At the DD-RSH-CAM level, S on the N site in MgB9N in R-3m, #166 shows a (+/0) charge transition level above the VBM of 2.56 eV and a (+/0) charge transition level below the CBM of 0.03 eV.